Computed values

Formula & Space group & System & Functional & Result \\
\hline
SrSnO3 & Imma & n-type carriers & r2SCAN with spin–orbit coupling & Seebeck coefficient S at T = 600 K and doping concentration 1e+18 cm⁻³ -443 μV/K; Seebeck coefficient S at T = 600 K and doping concentration 1e+19 cm⁻³ -250 μV/K; Seebeck coefficient S at T = 600 K and doping concentration 1e+20 cm⁻³ -91 μV/K \\
Co3GaAl2 & P4/mmm & - & DFT (r2SCAN) & first moment of the normalized cobalt partial phonon density of states 222 cm-1; first moment of the normalized gallium partial phonon density of states 199 cm-1; first moment of the normalized aluminum partial phonon density of states 329 cm-1 \\
InGeSbO6 & P42nm & - & DFT (r2SCAN) & wavenumber of the highest-lying longitudinal polar phonon 791 cm-1 \\
Sr4RuO6 & R-3c & - & r2SCAN and HSE06 & wavenumber of the highest-lying longitudinal polar phonon 596 cm-1 \\
Pt5HgP & P4/mmm & - & PBEsol with spin–orbit coupling & electrical resistivity along the a axis at 300 K 20 μΩ cm; c-axis resistivity at 300 K 28 μΩ cm \\
Co2B & I4/mcm & - & DFT (r2SCAN) & u_rms of Co along c at 298 K 0.057 angstrom; square root of the mean-square displacement (MSD) of Co along an axis normal to c at 298 K 0.059 angstrom; u_rms of B along c at 298 K 0.091 angstrom; square root of the mean-square displacement (MSD) of B along an axis normal to c at 298 K 0.068 angstrom \\
AgAuAl2O4 & P-6m2 & - & DFT (r2SCAN) & wavenumber of the highest-lying longitudinal polar phonon 818 cm-1 \\
ZnSnSbAs & Cc & at 300 K & r2SCAN+rVV10 & lattice contribution to the thermal conductivity 12 W m-1 K-1; lattice thermal conductivity without isotope scattering 12 W m-1 K-1; lattice thermal conductivity at a crystallite size of 100 nm 4.8 W m-1 K-1; thermal diffusivity of the lattice 8.4 mm²/s; volumetric heat capacity at constant volume 1.42 MJ/(m³ K); heat-capacity-weighted mean anharmonic linewidth relative to frequency (%) 1.0 \\